WC run on B2 RuSi finished: density of electronic states g(E) within roughly 0.2 eV on either side of the Fermi level = 0.148 states/eV per atom
rev-vdW-DF2 run on FeNbSe4 [No. 187], +1.2% biaxial strain in the (0001) plane finished: density of electronic states g(E) within roughly 0.2 eV on either side of the Fermi level = 0.737 states/eV per atom, spin polarization around the Fermi energy = -17.93 %, maximum atom-resolved spin moment = 1.665 μB, strain energy per atom = 2.858 meV per atom, average in-plane stress (tensile positive) = 1.951 GPa
PBEsol run on Ag3Sb [No. 59], +3% biaxial strain in the (010) plane finished: density of electronic states g(E) within roughly 0.2 eV on either side of the Fermi level = 0.235 states/eV per atom, strain energy per atom = 12.47 meV per atom, average in-plane stress (tensile positive) = 3.505 GPa
r2SCAN run on L12 Fe3Ni finished: density of electronic states g(E) within roughly 0.2 eV on either side of the Fermi level = 0.978 states/eV per atom, spin polarization around the Fermi energy = -74.12 %, maximum atom-resolved spin moment = 2.903 μB
r2SCAN run on Fe2IrOsTa4 [No. 166] finished: density of electronic states g(E) within roughly 0.2 eV on either side of the Fermi level = 0.619 states/eV per atom, spin polarization around the Fermi energy = 37.42 %, maximum atom-resolved spin moment = 2.136 μB
PBEsol run on NbO4W [No. 65], +2.25% shear strain between [001] and [100] (remark: doubtful: the average over energy may be far from the value at the Fermi level itself, and can even change the other way) finished: density of electronic states g(E) within roughly 0.2 eV on either side of the Fermi level = 0.473 states/eV per atom
PBE run on Fe3NRh [No. 221], +1.6% biaxial strain in the (111) plane finished: density of electronic states g(E) within roughly 0.2 eV on either side of the Fermi level = 1.144 states/eV per atom, spin polarization around the Fermi energy = -10.40 %, maximum atom-resolved spin moment = 2.240 μB
r²SCAN+rVV10 run on Al2B2N3Sb [Amm2] finished: density of electronic states g(E) within roughly 0.2 eV on either side of the Fermi level = 0.160 states/eV per atom
PBE run on Co2AlPb2 [P-3m1], +2% biaxial strain in the (0001) plane finished: density of electronic states g(E) within roughly 0.2 eV on either side of the Fermi level = 0.966 states/eV per atom, strain energy per atom = 6.672 meV per atom, average in-plane stress (tensile positive) = 2.708 GPa
r²SCAN+D4 run on AgIn [No. 123], +2.4% biaxial strain in the (001) plane finished: density of electronic states g(E) within roughly 0.2 eV on either side of the Fermi level = 0.341 states/eV per atom, Fermi-surface average of vF = 12.05 10⁵ m/s, average in-plane stress (tensile positive) = 2.051 GPa
LDA run on In [No. 194] (remark: doubtful) finished: density of electronic states g(E) within roughly 0.2 eV on either side of the Fermi level = 0.416 states/eV per atom, Fermi-surface average of vF = 12.80 10⁵ m/s
PBEsol run on WTiO4 [Cmmm], +2.4% uniaxial strain along [001] finished: density of electronic states g(E) within roughly 0.2 eV on either side of the Fermi level = 0.671 states/eV per atom